First-principles data

1. atomic N adsorbed on bare tetragonal W2N(001), of the β-Mo2N type, coverage 0.68 per nm²: RPBE (remark: the surface is metastable, as it has a lower form) shortest N_ads–W_surf bond distance 1.98 Å